Within r²SCAN, BeTi₄O₉ (beryllium titanium oxide) (C2/c, #15) is found to have a D_calc of 4.04 g/cm3, an energy above the lowest-energy combination of other phases of 59 meV per atom and an E_coh of 6.64 eV/atom.